Calculated properties

When Ca3Pd2 [R-3, rhombohedral] is calculated with r2SCAN, the ε_1 at 633 nm is -7.2 and the optical dielectric constant (imaginary part, 633 nm) is 9.2.
When SrSnN [P4/nmm, tetragonal] is calculated with r2SCAN, the ε_1 at 633 nm is 0.69 and the optical dielectric constant (imaginary part, 633 nm) is 2.4.
We ran r2SCAN on TaRuRhIn [F-43m, cubic] and found that its ε_1 at 633 nm is 19 and its optical dielectric constant (imaginary part, 633 nm) is 21.
When Ta2Nb6Mo [P-1] is calculated with r2SCAN, the ε_1 at 633 nm is -2.5 and the optical dielectric constant (imaginary part, 633 nm) is 20.
We ran r2SCAN on Mg3Ir3Zn2B [P-62m, hexagonal] and found that its ε_1 at 633 nm is 8.7 and its optical dielectric constant (imaginary part, 633 nm) is 17.
When BaZnIn2Al [I-4m2] is calculated with r2SCAN, the ε_1 at 633 nm is -1.1 and the optical dielectric constant (imaginary part, 633 nm) is 28.
We ran r2SCAN on Zr6RhSn2 [P-62m, hexagonal] and found that its ε_1 at 633 nm is -0.72 and its optical dielectric constant (imaginary part, 633 nm) is 20.
We ran r2SCAN on TiRhPtSn [I-4m2, tetragonal] and found that its ε_1 at 633 nm is 14 and its optical dielectric constant (imaginary part, 633 nm) is 20.
When MoIr3 [Pmmn, orthorhombic] is calculated with r2SCAN, the ε_1 at 633 nm is 9.1 and the optical dielectric constant (imaginary part, 633 nm) is 42.
We ran r2SCAN on LaGaSi2 [P-3m1, trigonal] and found that its ε_1 at 633 nm is -0.06 and its optical dielectric constant (imaginary part, 633 nm) is 17.
We ran r2SCAN on La3PdZn2 [P4/mmm, tetragonal] and found that its ε_1 at 633 nm is -4.3 and its optical dielectric constant (imaginary part, 633 nm) is 18.
When SrPtIn3 [I4mm, tetragonal] is calculated with r2SCAN, the ε_1 at 633 nm is -12 and the optical dielectric constant (imaginary part, 633 nm) is 13.